Simulation summary

amorphous SiO2 bearing 4.1 fluorine atoms per square nanometer, reaction MoOCl4 → MoOCl3* + Cl* (opening one of the surface's Si-O bonds), 1.45 nm² supercell, gas pressure 10 Pa by transition-state theory on ωB97M-V//r2SCAN+rVV10 (remark: r2SCAN+rVV10 missed its lab check on sticking probabilities; a higher saddle may lie on the way; one patch of a glass that a learned potential made; the product can fall back, so it assumes a further step that takes 1 s; the product may have a lower form; the slab has a lower form; with estimated vibrations) -> log10 of the net rate per site in s⁻¹ at 150 °C, for this reaction in the absence of competing ones -8.4, log10 of the net rate per site in s⁻¹ at 250 °C, for this reaction in the absence of competing ones -8.9, log10 of the net rate per site in s⁻¹ at 350 °C, for this reaction in the absence of competing ones -9.7, log10 of the net rate per site in s⁻¹ at 450 °C, for this reaction in the absence of competing ones -10.2
Si(100)-2×1 fully covered by H–Si–Si–NH2 dimers with the same orientation along the row, reaction N-H* + MoOCl4 → N-MoOCl3* + HCl, 1.18 nm² supercell, gas pressure 10 Pa by transition-state theory on rev-vdW-DF2//r2SCAN+rVV10 (remark: this method missed its lab check on sticking probabilities; an electron probably moves on adsorption; the adsorbed by-product has given its proton to another atom; the path was followed in a higher electronic state) -> log10 of the net rate per site in s⁻¹ at 150 °C, for this reaction in the absence of competing ones 4.2, log10 of the net rate per site in s⁻¹ at 250 °C, for this reaction in the absence of competing ones 4.1, log10 of the net rate per site in s⁻¹ at 350 °C, for this reaction in the absence of competing ones 3.7, log10 of the net rate per site in s⁻¹ at 450 °C, for this reaction in the absence of competing ones 3.1